PBEsol gives the Mg3PtGa3Ge2(10-10) surface (P-62m) (17.5 Å film) a surface energy of 0.86 J/m2.
PBEsol gives the TiNi2CuAl2(010) surface (Amm2) (6.3 Å film) a surface energy of 1.69 J/m2.
HSE06 predicts that the (001) surface of YbNi4P2 (P42/mnm) (5.3 Å film) (remark: doubtful: it includes the strain energy of another functional's geometry) has a surface energy of 1.68 J/m2.
r²SCAN gives the CaCu2Al2(100) surface (I4/mmm) (6.2 Å film) a surface energy of 1.19 J/m2.
vdW-DF2 predicts that the Ir5InGa4(110) surface (P4/mmm) (6.3 Å film) (remark: doubtful: it includes the strain energy of another functional's geometry) has a surface energy of 0.71 J/m2.
PBEsol gives the Ba2PtAs2(010) surface (C2/m) (4.3 Å film) a surface energy of 0.68 J/m2.
r²SCAN gives the (110) surface of HfZr4Ag (P4/mmm) (8.8 Å film) a surface energy of 1.65 J/m2.
HSE12s predicts that the thallium triiodide(010) surface (Pnma) (12.4 Å film) (remark: doubtful: it includes the strain energy of another functional's geometry) has a surface energy of 0.03 J/m2.
MS-PBEl gives the (100) surface of BaPd2SnSb (P4/nmm) (4.7 Å film) (remark: doubtful: it includes the strain energy of another functional's geometry) a surface energy of 0.67 J/m2.
HSE06 predicts that the Ta5Pt(110) surface (C2/m) (9.5 Å film) (remark: doubtful: it includes the strain energy of another functional's geometry) has a surface energy of 2.98 J/m2.
HSE06 gives the (100) surface of BaHAt (P4/nmm) (9.4 Å film) a surface energy of 0.33 J/m2.
PET-OMat-S (machine-learned potential) predicts that the Mg4Au3In(10-10) surface (R-3m) (4.1 Å film) has a surface energy of 0.79 J/m2.
r²SCAN predicts that the (100) surface of Au2Cu2SnBi (I4mm) (4.2 Å film) has a surface energy of 0.68 J/m2.
PBEsol predicts that the PdCuZnAl(110) surface (P4mm) (6.4 Å film) has a surface energy of 1.35 J/m2.
HISS predicts that the Hg2Zn3SeTe4(11-20) surface (R3m) (4.4 Å film) (remark: doubtful: it includes the strain energy of another functional's geometry) has a surface energy of 0.18 J/m2.
r2SCAN+rVV10 gives the MgLa2Co2(010) surface (Immm) (11.4 Å film) a surface energy of 1.05 J/m2.
rVV10 predicts that the MoPt2SiGe2(110) surface (Pmc2_1) (9.9 Å film) (remark: doubtful: it includes the strain energy of another functional's geometry) has a surface energy of 1.71 J/m2.
HSE06 predicts that the chalcopyrite-ordered InGaAs2(110) surface (6.2 Å film) has a surface energy of 0.63 J/m2.
PBEsol predicts that the SrMnPdAs2(100) surface (I-4m2) (6.2 Å film) has a surface energy of 1.10 J/m2.
SOGGA gives the CaNbB4(11-20) surface (P6/mmm) (6.2 Å film) (remark: doubtful: it includes the strain energy of another functional's geometry) a surface energy of 3.00 J/m2.
HISS gives the Zr5VRu4(110) surface (P4/mmm) (4.6 Å film) (remark: not the ground state; doubtful: it includes the strain energy of another functional's geometry) a surface energy of 2.26 J/m2.
PET-OMAD-S (machine-learned potential) gives the Ti3V2C5(010) surface (C2/m) (8.4 Å film) a surface energy of 1.74 J/m2.
PBEsol gives the Sr3Au2In7(100) surface (C2/m) (10.0 Å film) a surface energy of 0.64 J/m2.
r²SCAN gives the tellurium(001) surface (Pm-3m) (9.7 Å film) a surface energy of 0.17 J/m2.
HSE06 gives the uranium dibismuthide(001) surface (P4/nmm) (8.8 Å film) (remark: not the ground state; doubtful: it includes the strain energy of another functional's geometry) a surface energy of 0.45 J/m2.
PBEsol predicts that the (100) surface of Zr3GeO (Cmcm) (3.5 Å film) has a surface energy of 1.86 J/m2.
HISS gives the CoPd3Ni4(100) surface (I4/mmm) (7.4 Å film) (remark: doubtful: it includes the strain energy of another functional's geometry) a surface energy of 1.35 J/m2.
HISS gives the Si2CSn(100) surface (Fmm2) (16.5 Å film) (remark: doubtful: it includes the strain energy of another functional's geometry) a surface energy of 1.13 J/m2.
PBEsol+D4 predicts that the (100) surface of CaAl4 (I4/mmm) (6.4 Å film) has a surface energy of 1.08 J/m2.
PBEsol+D3(BJ) gives the GaAl4AsSb4(11-20) surface (R3m) (6.4 Å film) (remark: doubtful: it includes the strain energy of another functional's geometry) a surface energy of 0.90 J/m2.
optB88-vdW predicts that the FePd6Zn5(100) surface (C2/m) (19.6 Å film) (remark: doubtful: it includes the strain energy of another functional's geometry) has a surface energy of 1.50 J/m2.
PBEsol gives the TaW5Mo6(001) surface (Immm) (13.4 Å film) a surface energy of 3.35 J/m2.